{"formula": "CdCl2", "sg": "R-3m", "observed": "formation enthalpy -389 kJ/mol (298 K)", "xc": "DFT-LDA", "remark": "doubtful: it includes the strain energy of another functional's geometry", "formation energy [eV/atom]": -1.3}
{"formula": "α-PbO2-type tin dioxide", "observed": "SnO2 (tetragonal, P42/mnm): formation enthalpy -2.006 eV/atom (298 K)", "xc": "GGA-PBE", "formation energy [eV/atom]": -1.6}
{"formula": "ScGe2SbSe5", "sg": "P3m1", "xc": "PET-MAD-S 1.6 (machine-learned potential)", "remark": "doubtful: it includes the strain energy of another functional's geometry", "formation energy [eV/atom]": -0.7}
{"formula": "Ti2SiGe3", "sg": "P2/c", "xc": "GGA-PBEsol", "formation energy [eV/atom]": -0.5}
{"formula": "Ti3TaNi2Al6", "sg": "P2/m", "xc": "GGA-PBE", "remark": "doubtful: it includes the strain energy of another functional's geometry", "formation energy [eV/atom]": -0.4}
{"formula": "TiSe2O6", "sg": "P21/c", "xc": "SevenNet-0 (machine-learned potential)", "formation energy [eV/atom]": -1.6}
{"formula": "NbWTi₂O₈", "sg": "Immm", "xc": "GGA-PBEsol", "formation energy [eV/atom]": -2.7}
{"formula": "TaMoSe₄", "sg": "Cm", "xc": "GGA-PBEsol", "remark": "doubtful: it includes the strain energy of another functional's geometry", "formation energy [eV/atom]": -0.8}
{"formula": "InPb₄Te₅", "sg": "I4/mmm", "xc": "PET-OMat-S (machine-learned potential)", "formation energy [eV/atom]": -0.4}
{"formula": "In₄GaSbAs₄", "sg": "Imm2", "xc": "GGA-PBEsol", "formation energy [eV/atom]": -0.2}
{"formula": "Re₂AlB₂", "sg": "Cmmm", "xc": "GGA-PBE", "remark": "doubtful: it includes the strain energy of another functional's geometry", "formation energy [eV/atom]": -0.2}
{"formula": "potassium hydride (KH)", "sg": "Fm3̄m", "observed": "formation enthalpy -14.5 kcal/mol (single crystal)", "xc": "PET-OMat-S (machine-learned potential)", "formation energy [eV/atom]": -0.2}